Calculated properties

transition-state theory with Eckart tunneling on r²SCAN-D4//ωB97X-D3(BJ) predicts that the gas-phase ligand exchange SiH2I2 + BH3 → SiH3I + BH2I (remark: not checked against measurements) has a log10(k_∞/cm³ molecule⁻¹ s⁻¹) at 100 °C of -17.3, a log10(k_∞/cm³ molecule⁻¹ s⁻¹) at 200 °C of -16.5, a log10(k_∞/cm³ molecule⁻¹ s⁻¹) at 300 °C of -15.9 and a log10(k_∞/cm³ molecule⁻¹ s⁻¹) at 400 °C of -15.5. transition-state theory with Eckart tunneling on CCSD(T)//ωB97X-D3(BJ) gives the vapor-phase oxidative addition (OA) step PtCl2(CO) + CH3OH → PtH(CH3O)Cl2(CO) (remark: the same calculation in ωB97M-V missed its lab check on rates; may be far slower at low pressure; the pair may be trapped as a complex; its basis overbinds saddles with such heavy atoms, so the barrier is probably too low) a log10(k_∞/cm³ molecule⁻¹ s⁻¹) at 100 °C of -23.6, a log10(k_∞/cm³ molecule⁻¹ s⁻¹) at 200 °C of -21.6, a log10(k_∞/cm³ molecule⁻¹ s⁻¹) at 300 °C of -20.3 and a log10(k_∞/cm³ molecule⁻¹ s⁻¹) at 400 °C of -19.4. transition-state theory with Eckart tunneling on ωB97M-V//ωB97X-D3(BJ) gives the vapor-phase exchange reaction of SnCl4 with SiH3N(CH3)2 yielding Sn(N(CH3)2)Cl3 and SiH3Cl (remark: not checked against measurements) a log10(k_∞/cm³ molecule⁻¹ s⁻¹) at 100 °C of -20.4, a log10(k_∞/cm³ molecule⁻¹ s⁻¹) at 200 °C of -19.4, a log10(k_∞/cm³ molecule⁻¹ s⁻¹) at 300 °C of -18.8 and a log10(k_∞/cm³ molecule⁻¹ s⁻¹) at 400 °C of -18.2. transition-state theory with Eckart tunneling on PW6B95-D3(BJ)//ωB97X-D3(BJ) predicts that the gas-phase reaction HN(CH3)2 + cyclo[OSiH2OSiH2OSiH2OSiH2] → CH3N(CH3)SiH2OSiH2OSiH2OSiH2OH (second reactant: a molecular model of a siloxane ring of four Si; surface modeled: silica) (remark: not checked against measurements) has a log10(k_∞/cm³ molecule⁻¹ s⁻¹) at 100 °C of -28.1, a log10(k_∞/cm³ molecule⁻¹ s⁻¹) at 200 °C of -25.4, a log10(k_∞/cm³ molecule⁻¹ s⁻¹) at 300 °C of -23.6 and a log10(k_∞/cm³ molecule⁻¹ s⁻¹) at 400 °C of -22.2. transition-state theory with Eckart tunneling on CCSD(T)//ωB97X-D3(BJ) predicts that the gas-phase conversion of Rh(acac) to RhH2(acac) by oxidative addition of H2 (acac: acetylacetonate) (remark: the same calculation in ωB97M-V missed its lab check on rates; in ωB97M-V at 300 °C it's limited by collisions, so only an upper bound; a ground state's spin is unsure; a lower saddle may exist; needs a change of spin, so may be far slower; overstated, as the saddle lies below the reactants; may be far slower at low pressure; its basis overbinds saddles with such heavy atoms, so the barrier is probably too low) has a log10 k (k in cm³ molecule⁻¹ s⁻¹, 100 °C, singlet path, high-pressure limit) of -8.8, a log10 k (k in cm³ molecule⁻¹ s⁻¹, 200 °C, singlet path, high-pressure limit) of -8.8, a log10 k (k in cm³ molecule⁻¹ s⁻¹, 300 °C, singlet path, high-pressure limit) of -8.7 and a log10 k (k in cm³ molecule⁻¹ s⁻¹, 400 °C, singlet path, high-pressure limit) of -8.7. transition-state theory with Eckart tunneling on r²SCAN-D4//ωB97X-D3(BJ) predicts that the gas-phase reaction Al(CH3CH(CH3)O)(CH3)2 + cyclo[OSiH2OSiH2OSiH2] → Al(OSiH2OSiH2OSiH2CH3)(CH3CH(CH3)O)(CH3) (second reactant: a molecular model of a siloxane ring of three Si; surface modeled: silica) (remark: not checked against measurements) has a log10(k_∞/cm³ molecule⁻¹ s⁻¹) at 100 °C of -20.3, a log10(k_∞/cm³ molecule⁻¹ s⁻¹) at 200 °C of -19.5, a log10(k_∞/cm³ molecule⁻¹ s⁻¹) at 300 °C of -18.9 and a log10(k_∞/cm³ molecule⁻¹ s⁻¹) at 400 °C of -18.5. transition-state theory with Eckart tunneling on PW6B95-D3(BJ)//ωB97X-D3(BJ) predicts that the gas-phase formation of AlHCl2 and SiH3SiH2Cl from AlCl3 and Si2H6 via ligand exchange (remark: not checked against measurements) has a log10(k_∞/cm³ molecule⁻¹ s⁻¹) at 100 °C of -21.9, a log10(k_∞/cm³ molecule⁻¹ s⁻¹) at 200 °C of -20.3, a log10(k_∞/cm³ molecule⁻¹ s⁻¹) at 300 °C of -19.2 and a log10(k_∞/cm³ molecule⁻¹ s⁻¹) at 400 °C of -18.4. transition-state theory with Eckart tunneling on PW6B95-D3(BJ)//ωB97X-D3(BJ) predicts that the gas-phase formation of Ti(CH3)F3 and Al(CH3)2F from TiF4 and Al(CH3)3 via ligand exchange (remark: not checked against measurements; overstated, as the saddle lies below the reactants) has a log10(k_∞/cm³ molecule⁻¹ s⁻¹) at 100 °C of -9.5, a log10(k_∞/cm³ molecule⁻¹ s⁻¹) at 200 °C of -9.6, a log10(k_∞/cm³ molecule⁻¹ s⁻¹) at 300 °C of -10.1 and a log10(k_∞/cm³ molecule⁻¹ s⁻¹) at 400 °C of -10.5. transition-state theory with Eckart tunneling on ωB97M-V//ωB97X-D3(BJ) gives the gas-phase abstraction Ru(dmbd)(CO)3 + CH3 → Ru(CH3C(CH2)C(CH2)CH2)(CO)3 + CH4 (dmbd: 2,3-dimethylbutadiene) (remark: not checked against measurements) a log10(k_∞/cm³ molecule⁻¹ s⁻¹) at 100 °C of -18.8, a log10(k_∞/cm³ molecule⁻¹ s⁻¹) at 200 °C of -17.8, a log10(k_∞/cm³ molecule⁻¹ s⁻¹) at 300 °C of -17.1 and a log10(k_∞/cm³ molecule⁻¹ s⁻¹) at 400 °C of -16.5. transition-state theory with Eckart tunneling on PW6B95-D3(BJ)//ωB97X-D3(BJ) predicts that the protolysis reaction TiBr4(g) + CH3CH(CH3)OH(g) → Ti(CH3CH(CH3)O)Br3(g) + HBr(g) (remark: the same calculation in ωB97M-V missed its lab check on rates) has a log10(k_∞/cm³ molecule⁻¹ s⁻¹) at 100 °C of -16.8, a log10(k_∞/cm³ molecule⁻¹ s⁻¹) at 200 °C of -16.4, a log10(k_∞/cm³ molecule⁻¹ s⁻¹) at 300 °C of -16.1 and a log10(k_∞/cm³ molecule⁻¹ s⁻¹) at 400 °C of -15.9. transition-state theory with Eckart tunneling on r²SCAN-D4//ωB97X-D3(BJ) (ωB97X-V for some structures) predicts that the gas-phase oxidative addition Ru(cymene) + H2O → RuH(cymene)(OH) (cymene: p-cymene) (remark: the same calculation in ωB97M-V missed its lab check on rates; needs a change of spin, so may be far slower; may be far slower at low pressure) has a log10 of the high-pressure-limit rate constant (cm³ molecule⁻¹ s⁻¹) for the triplet pathway at 100 °C of -12.8, a log10 of the high-pressure-limit rate constant (cm³ molecule⁻¹ s⁻¹) for the triplet pathway at 200 °C of -12.9, a log10 of the high-pressure-limit rate constant (cm³ molecule⁻¹ s⁻¹) for the triplet pathway at 300 °C of -13.0 and a log10 of the high-pressure-limit rate constant (cm³ molecule⁻¹ s⁻¹) for the triplet pathway at 400 °C of -13.0. transition-state theory with Eckart tunneling on ωB97M-V//ωB97X-D3(BJ) gives the gas-phase proton-transfer reaction SiH4 + HI → SiH3I + H2 (remark: this method missed its lab check on rates) a log10(k_∞/cm³ molecule⁻¹ s⁻¹) at 100 °C of -34.5, a log10(k_∞/cm³ molecule⁻¹ s⁻¹) at 200 °C of -29.7, a log10(k_∞/cm³ molecule⁻¹ s⁻¹) at 300 °C of -26.5 and a log10(k_∞/cm³ molecule⁻¹ s⁻¹) at 400 °C of -24.2. transition-state theory with Eckart tunneling on r²SCAN-D4//ωB97X-D3(BJ) predicts that the gas-phase silylation Nb(CH3O)5 + Si2H6 → Nb(CH3O)4(SiH3) + SiH3OCH3 (remark: not checked against measurements) has a log10(k_∞/cm³ molecule⁻¹ s⁻¹) at 100 °C of -26.9, a log10(k_∞/cm³ molecule⁻¹ s⁻¹) at 200 °C of -24.5, a log10(k_∞/cm³ molecule⁻¹ s⁻¹) at 300 °C of -23.0 and a log10(k_∞/cm³ molecule⁻¹ s⁻¹) at 400 °C of -21.8. transition-state theory with Eckart tunneling on CCSD(T)//ωB97X-D3(BJ) predicts that the gas-phase abstraction reaction of H atoms with IrCl3 to give IrCl2 and HCl (remark: not checked against measurements; in ωB97M-V at 300 °C it's limited by collisions, so only an upper bound; overstated, as the saddle lies below the reactants; strong spin-orbit coupling is left out; its basis overbinds saddles with such heavy atoms, so the barrier is probably too low) has a log10(k_∞/cm³ molecule⁻¹ s⁻¹) at 100 °C of -8.7, a log10(k_∞/cm³ molecule⁻¹ s⁻¹) at 200 °C of -8.6, a log10(k_∞/cm³ molecule⁻¹ s⁻¹) at 300 °C of -8.6 and a log10(k_∞/cm³ molecule⁻¹ s⁻¹) at 400 °C of -8.5. transition-state theory with Eckart tunneling on PBE0-D3(BJ)//ωB97X-D3(BJ) gives the gas-phase oxidative addition Ir(Me-amd)(CO)2 + HCl → IrH(Me-amd)Cl(CO)2 (Me-amd: N,N'-dimethylacetamidinate) (remark: the same calculation in ωB97M-V missed its lab check on rates; may be far slower at low pressure) a log10(k_∞/cm³ molecule⁻¹ s⁻¹) at 100 °C of -20.0, a log10(k_∞/cm³ molecule⁻¹ s⁻¹) at 200 °C of -18.7, a log10(k_∞/cm³ molecule⁻¹ s⁻¹) at 300 °C of -17.8 and a log10(k_∞/cm³ molecule⁻¹ s⁻¹) at 400 °C of -17.1. transition-state theory with Eckart tunneling on PBE0-D3(BJ)//ωB97X-D3(BJ) gives the gas-phase reaction Hf(CH3)2Cp2 + SiF(OH)(OSiH3)2 → Hf(OSiF(OSiH3)2)(CH3)2Cp + CpH (second reactant: a molecular model of a silanol beside a fluoride; surface modeled: silica) (remark: not checked against measurements; part of the path wasn't followed, so the barrier may be higher) a log10(k_∞/cm³ molecule⁻¹ s⁻¹) at 100 °C of -24.0, a log10(k_∞/cm³ molecule⁻¹ s⁻¹) at 200 °C of -22.7, a log10(k_∞/cm³ molecule⁻¹ s⁻¹) at 300 °C of -21.7 and a log10(k_∞/cm³ molecule⁻¹ s⁻¹) at 400 °C of -21.0. transition-state theory with Eckart tunneling on r²SCAN-D4//ωB97X-D3(BJ) gives the gas-phase proton-transfer reaction ZrCl4 + HI → ZrCl3I + HCl (remark: the same calculation in ωB97M-V missed its lab check on rates) a log10(k_∞/cm³ molecule⁻¹ s⁻¹) at 100 °C of -16.1, a log10(k_∞/cm³ molecule⁻¹ s⁻¹) at 200 °C of -15.3, a log10(k_∞/cm³ molecule⁻¹ s⁻¹) at 300 °C of -14.8 and a log10(k_∞/cm³ molecule⁻¹ s⁻¹) at 400 °C of -14.4. transition-state theory with Eckart tunneling on ωB97M-V//ωB97X-D3(BJ) gives the gas-phase formation of Nb(SiHCl2)Cl4 and HCl from NbCl5 and SiH2Cl2 by silylation (remark: not checked against measurements) a log10(k_∞/cm³ molecule⁻¹ s⁻¹) at 100 °C of -33.1, a log10(k_∞/cm³ molecule⁻¹ s⁻¹) at 200 °C of -29.2, a log10(k_∞/cm³ molecule⁻¹ s⁻¹) at 300 °C of -26.6 and a log10(k_∞/cm³ molecule⁻¹ s⁻¹) at 400 °C of -24.8. transition-state theory with Eckart tunneling on PBE0-D3(BJ)//ωB97X-D3(BJ) gives the gas-phase addition pathway from MoO2Br2 + BCl3 to MoO(BCl2O)Br2Cl (remark: not checked against measurements; may be far slower at low pressure) a log10(k_∞/cm³ molecule⁻¹ s⁻¹) at 100 °C of -16.4, a log10(k_∞/cm³ molecule⁻¹ s⁻¹) at 200 °C of -16.2, a log10(k_∞/cm³ molecule⁻¹ s⁻¹) at 300 °C of -16.0 and a log10(k_∞/cm³ molecule⁻¹ s⁻¹) at 400 °C of -15.9. transition-state theory with Eckart tunneling on ωB97M-V//ωB97X-D3(BJ) predicts that the gas-phase ligand exchange RhCp(CO)2 + AlCl3 → RhCl(CO)2 + AlCpCl2 (remark: not checked against measurements; in ωB97M-V at 300 °C it's limited by the products' separation, so only an upper bound) has a log10(k_∞/cm³ molecule⁻¹ s⁻¹) at 100 °C of -29.2, a log10(k_∞/cm³ molecule⁻¹ s⁻¹) at 200 °C of -24.7, a log10(k_∞/cm³ molecule⁻¹ s⁻¹) at 300 °C of -21.8 and a log10(k_∞/cm³ molecule⁻¹ s⁻¹) at 400 °C of -19.8. transition-state theory with Eckart tunneling on PBE0-D3(BJ)//ωB97X-D3(BJ) predicts that the gas-phase addition pathway from MoOCl3 + SiH4 to Mo(SiH3)(OH)Cl3 (remark: not checked against measurements; may be far slower at low pressure) has a log10(k_∞/cm³ molecule⁻¹ s⁻¹) at 100 °C of -32.2, a log10(k_∞/cm³ molecule⁻¹ s⁻¹) at 200 °C of -28.5, a log10(k_∞/cm³ molecule⁻¹ s⁻¹) at 300 °C of -25.9 and a log10(k_∞/cm³ molecule⁻¹ s⁻¹) at 400 °C of -24.1. transition-state theory with Eckart tunneling on r²SCAN-D4//ωB97X-D3(BJ) predicts that the gas-phase reaction SiCl3(CH2CH2CH3) + cyclo[NHSiH2NHSiH2] → SiCl2(CH2CH2CH3)(NHSiH2NHSiH2Cl) (second reactant: a molecular model of a silazane ring of two Si; surface modeled: silicon nitride) (remark: not checked against measurements; a structure keeps a stray imaginary mode; part of the path wasn't followed, so the barrier may be higher) has a log10(k_∞/cm³ molecule⁻¹ s⁻¹) at 100 °C of -21.2, a log10(k_∞/cm³ molecule⁻¹ s⁻¹) at 200 °C of -20.1, a log10(k_∞/cm³ molecule⁻¹ s⁻¹) at 300 °C of -19.4 and a log10(k_∞/cm³ molecule⁻¹ s⁻¹) at 400 °C of -18.9. transition-state theory with Eckart tunneling on PW6B95-D3(BJ)//ωB97X-D3(BJ) (ωB97X-V for some structures) gives the vapor-phase oxidative addition (OA) step W(CO)5 + SiH2Cl2 → W(SiH2Cl)Cl(CO)5 (remark: the same calculation in ωB97M-V missed its lab check on rates; overstated, as the saddle lies below the reactants; may be far slower at low pressure) a log10(k_∞/cm³ molecule⁻¹ s⁻¹) at 100 °C of -14.6, a log10(k_∞/cm³ molecule⁻¹ s⁻¹) at 200 °C of -14.7, a log10(k_∞/cm³ molecule⁻¹ s⁻¹) at 300 °C of -14.7 and a log10(k_∞/cm³ molecule⁻¹ s⁻¹) at 400 °C of -14.7. transition-state theory with Eckart tunneling on r²SCAN-D4//ωB97X-D3(BJ) predicts that the gas-phase abstraction reaction of H atoms with Ga(CH3)3 to give Ga(CH2)(CH3)2 and H2 has a log10(k_∞/cm³ molecule⁻¹ s⁻¹) at 100 °C of -10.8, a log10(k_∞/cm³ molecule⁻¹ s⁻¹) at 200 °C of -10.7, a log10(k_∞/cm³ molecule⁻¹ s⁻¹) at 300 °C of -10.6 and a log10(k_∞/cm³ molecule⁻¹ s⁻¹) at 400 °C of -10.5.